{"formula": "Na2Mg2BiAs", "sg": "P4mm", "xc": "r2SCAN+rVV10", "mean electron effective mass [electron masses]": 0.15}
{"formula": "monoclinic ZnH2Se2O8", "sg": "P21/c", "xc": "r2SCAN", "nearest neighbours (H–O) [Å]": 1.00, "nearest neighbours (Se–O) [Å]": 1.62, "nearest neighbours (Zn–O) [Å]": 2.06}
{"formula": "orthorhombic FrAuPaTe3", "sg": "Cmcm", "xc": "r2SCAN+rVV10", "theoretical band gap [eV]": 0.8}
{"formula": "orthorhombic CaInGa3", "sg": "Pmn21", "xc": "r2SCAN", "interband ε2 (3 eV)": 15, "interband ε2 (5 eV)": 5.0}